DFT results

r2SCAN gives Nb3Fe8Ni (R3m) a plasma frequency of 2.42 eV, a √⟨v_F²⟩ of 1.71 ×10⁵ m/s, a resistivity–mean free path product (ρλ) of 16.3 ×10⁻¹⁶ Ω m², a min. plasma freq. of 2.13 eV, an ωp,max of 2.55 eV and an electrical resistivity times electron mean free path (ρ·λ) for transport along the best axis of 14.7 ×10⁻¹⁶ Ω m². r²SCAN+rVV10 gives La4BiTe3 (I4/mmm) a plasma frequency of 4.15 eV, a √⟨v_F²⟩ of 6.24 ×10⁵ m/s, a resistivity–mean free path product (ρλ) of 18.4 ×10⁻¹⁶ Ω m², a min. plasma freq. of 3.73 eV, an ωp,max of 4.35 eV and an electrical resistivity times electron mean free path (ρ·λ) for transport along the best axis of 17.0 ×10⁻¹⁶ Ω m². r2SCAN predicts that Y2V4Ga3C3 (C2/c) has a plasma frequency of 1.90 eV, a √⟨v_F²⟩ of 1.78 ×10⁵ m/s, a resistivity–mean free path product (ρλ) of 26.7 ×10⁻¹⁶ Ω m², a min. plasma freq. of 1.65 eV, an ωp,max of 2.23 eV and an electrical resistivity times electron mean free path (ρ·λ) for transport along the best axis of 20.5 ×10⁻¹⁶ Ω m². r²SCAN+rVV10 gives K2YbCuCl6 (Fm-3m) a plasma frequency of 0.76 eV, a √⟨v_F²⟩ of 1.00 ×10⁵ m/s, a resistivity–mean free path product (ρλ) of 94.4 ×10⁻¹⁶ Ω m² and a current spin polarisation P of -100 %.